Computed values

| Crystal | Symmetry | System | Theory | Remark | Result |
|---|---|---|---|---|---|
| a-In–Ga–Zn–O with cation ratio In:Ga:Zn = 1:3:6 | - | O atom (bonded to 1 Ga and 2 Zn; 2.86 Å from the defect) at an O vacancy (charge +2; the missing O was bonded to 1 Ga and 3 Zn; nearest metals Zn at 2.3 Å, Zn at 2.5 Å, Zn at 2.6 Å, Ga at 2.8 Å and Zn at 3.2 Å) | r²SCAN | not checked against measurements; a learned potential made the glass; includes a lasting rearrangement of the glass; without the cell's charged background, about 0.2 eV higher per unit of positive charge; with the core hole its sign may differ | O 1s XPS binding energy shift (initial-state approximation) referenced to the mean of all O sites in the defect-free film 0.05 eV; O 1s binding energy shift without final-state effects, relative to the same atom in the absence of the defect 0.41 eV |
| AlN | - | hafnium-beryllium pair (HfAl–BeAl), charge -1, spin 1/2, about C1 symmetry, nucleus: Al with 4 N at 1.87 to 1.90 Å, 3.35 Å from the atom with the most spin | PBEsol on HSE06 geometries | - | e²qQ/h of ²⁷Al 2.23 MHz; N↑ − N↓ in the atom's Voronoi cell 0.014 electrons |
| unsupported (-111) nanosheet comprising 6 cationic layers of m-ZrO₂ (P21/c) | - | (2×1) surface supercell, unpassivated, 2 Al_Zr + 1 V_O per 89 Å², dopants in the central layers | r2SCAN+rVV10 | not checked against measurements; the k-mesh can miss a band edge | ionisation potential referenced to the higher of the two faces' vacuum levels 6.84 eV; ionization energy of the surface with the lower vacuum level 6.78 eV; χ (face with higher E_vac) 2.97 eV; electron affinity (E_vac − E_C), lower-E_vac surface 2.91 eV; computed energy gap (counting any surface states) 3.9 eV |
| the gas-phase protolysis WBr5 + HI → WBr4I + HBr | - | - | PBE0-D3(BJ)//ωB97X-D3(BJ) | the same calculation in ωB97M-V missed its lab check on transition metals' reaction enthalpies; strong spin-orbit coupling is left out | enthalpy of reaction at 298 K -1.5 kJ mol⁻¹ |
| InGaZnO₄ (amorphous, low density, 5.53 g/cm³) | - | O atom (bonded to 2 In and 2 Ga; 2.74 Å from the defect) at an O vacancy with one H 3.2 Å away (charge -1; as H on metal; the missing O was bonded to 3 In and 1 Ga; the metals nearest to the vacant site are Zn at 1.4 Å, In at 1.8 Å, In at 2.3 Å, Ga at 3.0 Å and Ga at 3.5 Å) | LAK on r2SCAN geometries | such values missed their lab check; a learned potential made the glass; metals trap two of the electrons, and in HSE06 such forms are almost never as stable as charge +1; includes a lasting rearrangement of the glass; the sign means little, as η is near 1 | C_Q(¹⁷O) -3.08 MHz |
| single zirconium atom on the TiN(111) surface capped by a full NH monolayer at the lattice sites of the next nitrogen layer | - | - | rev-vdW-DF2 | the same calculation in r2SCAN+rVV10 missed its lab check on metal adatoms; the adatom is metastable, as it's lower once it enters or rearranges the surface; it has partly or wholly broken a bond of the surface; an idealized termination | E_ad, free-atom reference (negative for exothermic adsorption) -7.219 eV |
| a shorted capacitor of polar (Pca21) Hf0.5Zr0.5O2 (001) between Mo(110) electrodes | - | 8 cation planes thick, ordered alloy, bcc Mo strained to fit the film, abrupt single-domain model, polarization counted from cubic fluorite, with Sc in place of all the outermost cations and 1/2 O removed for each outermost cation at its top interface | PBEsol on r2SCAN+rVV10 geometries | not checked against measurements | ΔΦ_Bn (mean of top and bottom interfaces, up minus down polarization) -0.80 eV; energy of the up-polarized state relative to the down-polarized state -0.58 J m⁻² |
| N_3≡Si• centre close to the SiO₂/Si₃N₄ interface | - | 6.8 Å into the amorphous Si3N4 from interface 1, total charge 0, reaction: Si-H → bare Si + H on a nearby anion | HSE06 + transition-state theory with a kT/h prefactor | one path at one site in one model; not checked against measurements | log10 k_f (k_f in s⁻¹, ZPE-corrected) at 125 °C -19.8; log10 k_f (k_f in s⁻¹, ZPE-corrected) at 400 °C -6.2; log10 k_−1 (k_−1 in s⁻¹, reverse step, ZPE-corrected) at 125 °C 5.0; log10 k_−1 (k_−1 in s⁻¹, reverse step, ZPE-corrected) at 400 °C 8.5 |
| TaSi2 | P6222 | interstitial H, most stable site, H next to 2 Si and 2 Ta, H taken from H2 gas | RPBE on rescaled r2SCAN geometries | not checked against measurements | energy of solution ΔE_sol (ZPE not included) 1.09 eV; ZPE-corrected solution energy (ZPE from r2SCAN) 1.16 eV |
| monoclinic P21/c HfO₂ co-doped with Sc (12.5%) and Mo (6.25%) on the cation sublattice | - | fully relaxed Hf₂₆Sc₄Mo₂O₆₄ supercell, one special quasi-random structure | r²SCAN | not checked against measurements | energy above the polar orthorhombic phase (Pca2_1) -61.5 meV per formula unit |
| P on Ta's site in amorphous Ta50C25N25 | - | mean over sites | r²SCAN | not checked against measurements; a learned potential made the glass; sites were chosen for an easy hop of the host's atom | migration energy for exchange with a neighbouring Ta vacancy 1.10 eV |
| reaction Me-amd* → CH3CNCH3* + CH3N* on Al/Cu-terminated θ-CuAl2(101) | - | Me-amd: N,N'-dimethylacetamidinate | rev-vdW-DF2 | - | C-N bond length in the transition state (breaking bond) 2.16 Å; imaginary frequency of the transition state (magnitude, rigid slab) 232 1/cm; net QTAIM charge on the adsorbate in the transition state -2.23 e; zero-point vibrational energy correction to the forward reaction barrier -0.13 eV |
| p(2×2)-reconstructed clean Si(100) with buckled dimers | - | one impact of a neutral 50 eV Ne atom, normal incidence, impact line 1.79 Å from a top Si atom and 0.84 Å from another Si atom 1.4 Å below the top, slab at 0 K | r2SCAN molecular dynamics | one trajectory, not a mean | end-of-run kinetic energy of the non-escaping atoms at t = 545 fs 8.77 eV; final ΔE_pot (t = 545 fs) 20.46 eV; energy transferred to the surrounding solid, modelled by damping, over the full 545 fs trajectory 20.37 eV |
| cleavage of the Ge-H bond of GeH₂(SiH₃)-H (a cluster model of SiGe) by OH⁻ with N(CH₃)₄⁺ in aqueous solution | - | 3 additional explicit water molecules, 1 M preassociated etchant, direct pathway without adduct formation | r2SCAN-D4/SMD//B3LYP-D4 | this method missed its lab check; no saddle was found, so a constrained structure stands in for it | G_rel of the first TS (Ge-O forming, Ge-H breaking) at 25 °C, referenced to the free reactants 121.9 kJ mol⁻¹ |
| m-ZrO₂ | - | substitutional tungsten impurity at the zirconium site (WZr), charge +1, spin 1/2, about C1 symmetry, nucleus: Zr with 7 O at 2.05 to 2.27 Å, 3.44 Å from the atom with the most spin | PBEsol on HSE06 geometries | - | N↑ − N↓ in the atom's Voronoi cell 0.011 electrons |
| the reaction Mo(CH2CHCH2)Cp(CO)2* → Mo(CH2CHCH2)(CO)2* + (Cp)* on Mo(110) precovered with 1.1 (Cp) per nm² | - | 1.75 nm² cell | harmonic transition-state theory on r2SCAN+rVV10//rev-vdW-DF2 | the same calculation in rev-vdW-DF2 missed its lab check on clean surfaces' barriers; the saddle has no imaginary mode on a rigid slab; a lower path may have been missed; DFT didn't follow the whole path; may be too fast, as any rise to the separated fragments isn't counted | log10 of the reactive uptake coefficient at 300 °C, excluding site blocking by the layer 0.0 |
| RuSi | Pm-3m, No. 221 | vacancy-mediated indium diffusion, substituting for Ru, as a complex with a vacant Ru site | r²SCAN | - | Bader atomic charge of indium in the transition-state configuration 0.62 e; magnetic moment of In at the transition state 0 Bohr magnetons; V_rel (saddle point) 14.9 Å³; closest In-Si contact in the saddle-point configuration 2.63 Å; closest In-Ru contact in the saddle-point configuration 2.69 Å |
| pristine (111) facet of Rh | - | ordered monolayer of the alcohol C8H18O (R-OH → RO* + ½ H2, R = octyl), packing density 4.6 molecules/nm², 2 per supercell | rev-vdW-DF2 | this kind of calculation missed its lab check; such changes were mostly too negative | coating-induced work function change -1.56 eV |
| MgSiO₃ in non-crystalline form | - | reaction Mg-O + H2 → Mg-H + H-O of one molecule with one Mg-O bond, one scissile bond of 1.91 Å picked for a low-energy TS, attacked Mg centre bearing 5 O, departing O bearing 1 Si and 2 Mg at 88° and 170° to the scissile bond | rev-vdW-DF2 on r2SCAN+rVV10 geometries | barely checked against measurements; a learned potential made the glass; other bonds change too; probably about 0.2 eV too low, to judge by coupled cluster on molecules; the search is unsure in glasses with a metal; the attacked bond doesn't fully break | saddle-point energy (isolated molecule + pristine glass taken as zero) 1.19 eV; E_TS − E(lowest state of the molecule beside the bond) 1.38 eV |
| θ-Al2O3 | C2/m | Mg on Al's site next to N on O's site, charge +1, at a 3-fold site of O, C1 symmetry | HSE06 at r2SCAN's lattice | - | nitrogen–oxygen bond distance in the defect center 1.373 Å |
| MgO with a hydroxylated (111) face carrying bridging OH at an areal density of 13.1 nm⁻² | - | C atom (bonded to 3 H and C; one of 2 alike) of intact adsorbed ZnEt2, adsorption density 1.09 nm⁻² | HSE06 ΔSCF on r2SCAN+rVV10 geometries | not checked against measurements | C 1s XPS binding-energy shift relative to C bonded to 3 H and C in gaseous diethylzinc (DEZ) -2.47 eV |
| gaseous Te(OH)(OiPr) | - | name: hydroxo(isopropoxo)tellurium | binary-encounter-Bethe (BEB) theory on G0W0 levels//ωB97X-D3(BJ) | this method missed its lab check | maximum total electron ionization cross section σ_max 17.6 Å² |
| hydroxylated anatase TiO2(001), with 4.7 terminal OH per nm² | - | N atom (in C2H8NOTi; bonded to H, 2 C and Ti; donating an H bond to O) of the adsorbed product of the step (O)2Ti(NMe2)2* + H2O → (O)2Ti(NMe2)(OH)* + HNMe2 (earlier: Ti(NMe2)4 binds at O-H and loses NMe2 as HNMe2, then the grafted group loses NMe2 as HNMe2 to another O-H), coverage 0.78 per nm² | r2SCAN on r2SCAN+rVV10 geometries | the real surface's full reconstruction is left out; one NMe2 had taken a further hydrogen beforehand, which the equation doesn't show; the product may have lower forms | N Bader charge (ground state) -1.25 e; q_Bader(N) with the core hole (hole charge included) -1.21 e; increase in the adsorbate's Bader electron population with the core hole (an overestimate of the charge transfer) 0.23 |
| aqueous conversion of [Mn(C2H8N2)(OH)(H2O)2]⁺ (distorted trigonal bipyramidal, sextet, ligand bound by 2 amine N) to [Mn(C2H8N2)(OH)(H2O)4]⁺ (octahedral, sextet, ligand bound by 1 amine N) | - | balanced by liquid water; ligand, in any protonation state: ethylenediamine | LC-ωPBE-D3(BJ)/SMD//B3LYP-D4 with no outer waters | not checked against measurements | standard Gibbs energy change at 25 °C 34.4 kJ mol⁻¹ |
| metathesis reaction MoO₂Cl₂ + GeH₄ → MoH(O)₂Cl + GeH₃Cl in the gas phase | - | - | ωB97M-V//ωB97X-D3(BJ) | - | Eckart tunnelling factor κ at 100 °C for the highest TS 1.1; Eckart tunnelling factor κ at 200 °C for the highest TS 1; Eckart tunnelling factor κ at 300 °C for the highest TS 1; Eckart tunnelling factor κ at 400 °C for the highest TS 1 |
| vacancy-compensated Sc-doped Pca2₁ HfO₂, Sc on 6.25% of cation sites and vacancies on 1.56% of O sites | - | (111) layer, -2% biaxial strain, one quasi-random Hf₃₀Sc₂O₆₃ structure, lowest polarization-inversion path found with no constraint on the path, 32 formula units | r2SCAN+rVV10 | not checked against measurements | polarization switching barrier 33.4 meV per formula unit |
| the reaction Ir(C2H4)2(Cp)* + O* → Ir(cyclo[CCHCHCHCH])(C2H4)2* + OH* on Ir(111) precovered with 7.4 O per nm² | - | 1.61 nm² cell | r2SCAN+rVV10//rev-vdW-DF2 | the same calculation in rev-vdW-DF2 missed its lab check on clean surfaces' barriers | E_TS − E_IS, with the reactants adsorbed separately as the initial state 0.95 eV |
| NiSi₂ | Fm-3m, No. 225 | nitrogen in an interstitial position (Nᵢ), N at its preferred site, with 2 Si and 1 Ni in its coordination shell | r²SCAN | - | shortest N-Si interatomic distance 1.67 Å; shortest N-Ni interatomic distance 1.85 Å; separation of the nitrogen atom from the closest ideal N-neighboring silicon lattice site 1.40 Å |
| first intermediate in the aqueous cleavage of the Si-N bond of SiF2-NH in the ring SiF2NH(SiH2NH) (a cluster model of silicon nitride) by HF | - | 3 further explicit waters, etchant at 1 mol/L, associative path; at this point: adduct | B3LYP-D4/C-PCM | - | Si–N(leaving group) distance 1.777 Å |
| HF adsorbed on the Al/Ru termination of RuAl(110) | - | - | rev-vdW-DF2 | - | fluorine–hydrogen bond length in the adsorbate 0.96 Å |
| rutile SnO₂ | - | substitutional rhodium impurity at the tin site (RhSn), charge 0, spin 1/2, about D2h symmetry, nucleus: O with 1 Rh at 2.01 Å and 2 Sn at 2.06 to 2.07 Å, 2.01 Å from the atom with the most spin, mean of 4 alike | HSE06 | - | smallest-magnitude principal value of the ¹⁷O hyperfine tensor 1.80 MHz; ¹⁷O principal hyperfine coupling constant (middle by magnitude) 4.33 MHz; principal component of A(¹⁷O) with the largest absolute value -12.7 MHz; core-polarization contribution to the ¹⁷O isotropic hyperfine coupling constant 2.83 MHz |
| pristine ruthenium (0001) substrate | - | C atom (bonded to 3 H and Hf, and to 3 Ru of the surface) of intact adsorbed HfCp2Me2, adsorption density 0.99 nm⁻² | r2SCAN ΔSCF on r2SCAN+rVV10 geometries | its lab check passed, but had no case like this; partly dissociated, with a bond stretched by over 18% | C 1s core-level binding energy relative to E_F (calibrated against one experimental peak) 284.88 eV |